DFT results

Calculations on the (110) surface of MgY2Se3 in I4/mmm (11.2 Å film) with LDA yield a mean density of states in a window of roughly ±0.2 eV centred on E_F of 0.439 states/eV per atom.
Calculations on a free-standing 2D crystal of monoclinic RhSbSe4 in #12 (N = 3 layers) with HISS+SOC yield an electron affinity (EA) of 5.07 eV.
With r2SCAN, we obtain for a Cl-on-O substitution (Cl_O) in inverse perovskite Ca3SnO (1 of 7 replaced) (remark: doubtful) an energy of substitution of 3.96 eV.
With r2SCAN, we obtain for Si substituting for Al in ZnCrAlS4 in Imma (1 in 4) (remark: doubtful: the moment doesn't fit the electron count, so bands are partly filled on this k-mesh) a total spin magnetic moment of the cell of 11.11 Bohr magnetons and a largest on-site spin moment of 2.776 Bohr magnetons.
With r²SCAN+SOC, we obtain for the (010) surface of PbSnSSe in Cm (18.8 Å film) (remark: doubtful: it includes the strain energy of another functional's geometry) a specific surface energy of 0.23 J/m2.
With r2SCAN, we obtain for monoclinic Ti4Co2Al5 in #10 a volume per atom of 15.2 Å³ per atom.
With LDA, we obtain for a neutral Sc vacancy defect (Vac_Sc) (site 1 of 2) in monoclinic Sc6O5 in #12 (33-atom host supercell, O-rich regime) (remark: doubtful: it includes the strain energy of another functional's geometry) a formation energy E_f of -4.20 eV.
With LDA, we obtain for a neutral Ca interstitial (Ca_i) in trigonal Ca2H3Br in #164 (calculated in a cell of 54 atoms) (remark: doubtful: a missing or small moment may come from starting with too little spin, or none) a total spin magnetic moment of the cell of 0.000 Bohr magnetons and a largest on-site spin moment of 0.000 Bohr magnetons.
With r2SCAN, we obtain for a S-on-Se substitution (S_Se) in 2H-NbSe2 (1 of 16 replaced) (remark: doubtful: it includes the strain energy of another functional's geometry) an energy of substitution of -0.47 eV.
Calculations on a Ni-on-Co substitution (Ni_Co) in a sheet of AuCoF6 (1 of 4 replaced) with HSE06 yield a length of lattice vector a of 4.784 Å, a cell parameter along the b axis of 5.474 Å, a z_max − z_min of the atomic positions of 2.995 Å, a ⟨d⟩ from the doped site to its 2 NNs of 1.731 Å and a change in the in-plane area per atom of -2.137 %.
Calculations on Cd substituting for Ga (next to 3 As and 1 Te) in Ga5As3Te3 in Pmm2 (1 in 15) with PBEsol+D3(BJ) yield a mean density of states in a window of roughly ±0.4 eV centred on E_F of 0.114 states/eV per atom.
With r2SCAN, we obtain for a Ta-on-Y substitution (Ta_Y) (next to 3 N) in rhombohedral Y8CN3 in #166 (1 of 32 replaced) a length of lattice vector a of 7.038 Å, a c of 17.74 Å, a ⟨d⟩ from the doped site to its 3 NNs of 2.113 Å and a relative change in volume per atom of -1.369 %.
With PBEsol, we obtain for orthorhombic Bi2OSF2 in #26 (remark: doubtful) an effective mass of electrons of 0.61 m0.
Calculations on a (100)-oriented surface of tetragonal CaHfIr in #129 (9.0 Å slab) with r2SCAN yield a specific surface energy of 1.27 J/m2.
Calculations on triclinic CuAgHgSnS2Se2 in #1 with r2SCAN yield a formation energy of -0.31 eV/atom.
With HSE06, we obtain for orthorhombic SrCaZnS3 in #63 a calculated bandgap of 3.46 eV.
Calculations on a neutral Se antisite on the W site (Se_W) (site 2 of 2) in monoclinic TaW2MoSe8 in #8 (24-atom simulation cell, with respect to the elemental phases) with r²SCAN+D3(BJ) yield a formation energy E_f of 3.86 eV.
Calculations on a neutral S vacancy defect (Vac_S) (next to 3 Hf) in a sheet of Hf2TiS4Se2 (27-atom simulation cell, with respect to the elemental phases) with PET-OMat-S (machine-learned potential) yield a formation energy E_f of 2.66 eV.
With LDA, we obtain for tetragonal ordered Zr0.5Ti0.5Pd in #123 a calculated bandgap of 0.00 eV.
Calculations on CuAg3Nb4O12 in P1 with r²SCANh (remark: doubtful: it includes the strain energy of another functional's geometry) yield a ΔH_mix relative to CuNbO3 (P21/c) and AgNbO3 (P21/c) of 17.92 meV/atom.
With N12, we obtain for the (010) surface of NbVO5 in P21/m (5.5 Å film) an ionization potential of 7.22 eV.
With LDA (VWN), we obtain for a (101)-oriented surface of tetragonal Ag4Al3 in #139 (8.5 Å slab) (remark: doubtful: it includes the strain energy of another functional's geometry) a specific surface energy of 1.23 J/m2.
With r2SCAN, we obtain for a Nb-on-Cd substitution (Nb_Cd) in chalcopyrite CdSiAs2 (1 of 10 replaced) a calculated energy gap between occupied and unoccupied states of 0.125 eV.
Calculations on Re substituting for Ce in ceria (CeO2) in Fm-3m (1 in 16) with PBEsol yield a calculated maximum bandgap in the neighbourhood of the Fermi energy of 1.996 eV and a calculated energy gap between occupied and unoccupied states of 0.000 eV. Experiment gives undoped CeO2 (Fm-3m) a band gap of 3.2 eV (approximate value).
Calculations on Ni4GeSi3 in Pmn21 with r2SCAN yield a mean density of states in a window of roughly ±0.4 eV centred on E_F of 0.278 states/eV per atom.
With PBEsol, we obtain for Er incorporated on the Pb sublattice in lead diselenide in I4/mcm, No. 140 (1 in 8) (remark: doubtful) a total spin magnetic moment of the cell of 2.574 Bohr magnetons and a largest on-site spin moment of 2.473 Bohr magnetons.
With MS2, we obtain for cubic Nb4Co3IrPb4 in #215 an effective mass of electrons of 0.99 m0.
With PET-OMat-S (machine-learned potential), we obtain for a neutral Mo vacancy (site 5 of 5) in WMo11 in Immm (24-atom cell, W-rich) a formation energy E_f of 3.04 eV.
Calculations on monoclinic Mg3Y2Co2 in #10 with HSEsol+SOC yield a calculated bandgap of 0.00 eV.
With r2SCAN, we obtain for a (100) film of MoB (about 8 Å thick, with W for the outermost Mo) an electron work function of 4.75 eV.
Calculations on a (11-20)-oriented surface of rhombohedral ordered In0.5GaAl0.5O3 in #148 (5.2 Å slab) with PBEsol yield an ionization potential of 7.12 eV.
Calculations on a (010)-oriented surface of monoclinic CaBiO3 in #14 (9.0 Å slab) with PBEsol yield a specific surface energy of 0.73 J/m2.